Calculations on Al8Be2SiO16 (R3m, rhombohedral) with DFT (r2SCAN) yield a formation energy of -3.16 eV per atom.
Calculations on Hf4Y2NaC2N5 (R-3m, rhombohedral) with DFT-PBEsol yield a formation energy of -1.42 eV per atom.
Calculations on NaKHF (R3m, rhombohedral) with DFT (r2SCAN) yield a formation energy of -1.57 eV per atom.
Calculations on Al7Au2N7 (P3m1, trigonal) with DFT (r2SCAN) yield a formation energy of -1.30 eV per atom.